Formula; Space group; Case; Functional; Remark; Result
Zr-Sn compound Zr8Sn; -; (110) surface slab, approx. thickness: 14 Å, orientation: {100} (parent cubic basis); DFT (r2SCAN); -; density of states within about 0.2 eV of the Fermi level 1.494 states/eV per atom
yttrium bismuth sulfide (Y5Bi4S); #87; (110) face, 20.4 Å thick; DFT (r2SCAN); -; density of states within about 0.2 eV of the Fermi level 0.285 states/eV per atom
Ti-Ta-Co compound Ti5TaCo6; #65; (010) face, 12.5 Å thick; DFT (PBEsol); -; "density of states within about 0.2 eV of the Fermi level 0.970 states/eV per atom; spin polarisation near the Fermi level 16.19 %; largest spin moment on one atom 0.741 μB"
hafnium selenide (Hf3Se); #82; (100) face, 10.8 Å thick; hybrid DFT (HSE06); -; density of states within about 0.2 eV of the Fermi level 0.622 states/eV per atom
LaPt3Sb; I4mm; (100) surface, 12.5 Å film; mBEEF; -; density of states within about 0.2 eV of the Fermi level 0.524 states/eV per atom
Nb-In compound Nb5In2; #12; -; WC; -; density of states within about 0.2 eV of the Fermi level 0.924 states/eV per atom
copper gallium telluride (Cu4GaTe5); #160; (11-20) face, 8.3 Å thick; MVS; -; density of states within about 0.2 eV of the Fermi level 0.473 states/eV per atom
silver sulfide (AgS2); #205; (001) face, 9.2 Å thick; hybrid DFT (HSE06); -; density of states within about 0.2 eV of the Fermi level 0.466 states/eV per atom
Pd-Ni-In compound PdNiIn3; #164; (10-10) face, 7.7 Å thick; DFT (PBEsol); -; density of states within about 0.2 eV of the Fermi level 0.457 states/eV per atom
lanthanum nickel gallium silicide (La2NiGaSi2); #44; (100) face, 4.1 Å thick; AM05; -; density of states within about 0.2 eV of the Fermi level 0.775 states/eV per atom
Nb-Mo-Cr compound Nb6MoCr; #139; (100) face, 9.0 Å thick; DFT (PBEsol); -; density of states within about 0.2 eV of the Fermi level 1.121 states/eV per atom
Rb3O4F; #139; -; HSEsol; -; density of states within about 0.2 eV of the Fermi level 1.099 states/eV per atom
W-Mo compound W2Mo; #139; (100) face, 11.0 Å thick; hybrid DFT (HSE06); -; density of states within about 0.2 eV of the Fermi level 0.721 states/eV per atom
magnesium titanium indium nitride (MgTi4InN2); #187; (11-20) face, 7.6 Å thick; DFT (PBEsol); -; density of states within about 0.2 eV of the Fermi level 0.779 states/eV per atom
Hf-Pd-Au compound HfPd2Au6; -; (100) surface slab, film thickness ~12 Å, plane indexed on the ordered lattice, Cu replacing the outermost Au atoms; hybrid DFT (HSE06); -; density of states within about 0.2 eV of the Fermi level 0.319 states/eV per atom
lutetium aluminum silicide (LuAlSi); #63; -; hybrid DFT (HSE06); -; density of states within about 0.2 eV of the Fermi level 0.227 states/eV per atom
titanium sulfide (Ti3S); #63; (010) face, 9.2 Å thick; hybrid DFT (HSE06); -; density of states within about 0.2 eV of the Fermi level 0.633 states/eV per atom
LaY5Al4; P4/mmm; (101) surface, 10.5 Å film; DFT (PBEsol); doubtful; density of states within about 0.2 eV of the Fermi level 0.957 states/eV per atom
tantalum nickel germanide (TaNiGe); #62; (001) face, 14.2 Å thick; optB86b-vdW; -; density of states within about 0.2 eV of the Fermi level 0.764 states/eV per atom
Fe-Ni compound Fe4Ni3; #160; -; DFT (LDA); -; "density of states within about 0.2 eV of the Fermi level 1.076 states/eV per atom; spin polarisation near the Fermi level -50.09 %; largest spin moment on one atom 2.522 μB"
Y-Pd-Zn compound Y3PdZn2; #123; -; DFT (PBEsol); -; "density of states within about 0.2 eV of the Fermi level 0.690 states/eV per atom; shear modulus (Hill average) 37.48 GPa; Young's modulus (Hill average) 96.63 GPa; elastic constant C11 120.0 GPa; elastic constant C12 57.64 GPa; elastic constant C13 56.11 GPa"
Mn2ZnGa; Fm-3m; (110) surface, 8.3 Å film; hybrid DFT (HSE06); -; "density of states within about 0.2 eV of the Fermi level 0.346 states/eV per atom; largest spin moment on one atom 4.363 μB"
Ir-Rh-Co compound Ir8Rh2Co; #12; (001) face, 5.8 Å thick; DFT (r2SCAN); -; "density of states within about 0.2 eV of the Fermi level 1.299 states/eV per atom; spin polarisation near the Fermi level -6.12 %; largest spin moment on one atom 2.162 μB"
Ir-In compound IrIn3; #62; (010) face, 12.5 Å thick; DFT (PBEsol); -; density of states within about 0.2 eV of the Fermi level 0.621 states/eV per atom